Calculations on oxygen in an interstitial position in Zr7N8 [No. 2] with DFT (r2SCAN) yield a binding energy of one added O atom of 0.87 eV, a volume that one added O atom takes up of 10.0 Å³ and a change of the cell's net moment with one O atom added of 0.00 μB.
With DFT (r2SCAN), we obtain for oxygen in an interstitial position in MgHf3N [No. 63] a binding energy of one added O atom of 5.23 eV, a volume that one added O atom takes up of 0.2 Å³ and a change of the cell's net moment with one O atom added of 0.00 μB.
With DFT (r2SCAN), we obtain for oxygen in an interstitial position in γ-TiAl a binding energy of one added O atom of 3.69 eV, a volume that one added O atom takes up of 5.5 Å³ and a change of the cell's net moment with one O atom added of 0.00 μB.
Calculations on oxygen in an interstitial position in Zr3C2N [No. 164] with DFT (LDA) yield a binding energy of one added O atom of 0.71 eV, a volume that one added O atom takes up of 9.9 Å³ and a change of the cell's net moment with one O atom added of 0.00 μB.
With r²SCAN+rVV10, we obtain for oxygen in an interstitial position in Mg2ZnTe3 [No. 9] a binding energy of one added O atom of 1.43 eV, a volume that one added O atom takes up of 4.7 Å³ and a change of the cell's net moment with one O atom added of 0.00 μB.
Calculations on interstitial O in La2Ga6Al [P-3m1] with DFT (r2SCAN) yield a binding energy of one added O atom of 3.22 eV, a volume that one added O atom takes up of 8.0 Å³ and a change of the cell's net moment with one O atom added of 0.00 μB.
Calculations on interstitial oxygen in Ba2CoO4 [No. 14] with DFT (r2SCAN) yield a binding energy of one added O atom of -0.70 eV, a volume that one added O atom takes up of 15.2 Å³, a change of the cell's net moment with one O atom added of 0.00 μB and a size of the change of volume on adding one O atom of 15.25 Å³.
With DFT (r2SCAN), we obtain for interstitial oxygen in SrSiO3 [No. 2] a binding energy of one added O atom of -1.39 eV, a volume that one added O atom takes up of 9.9 Å³ and a change of the cell's net moment with one O atom added of 0.00 μB.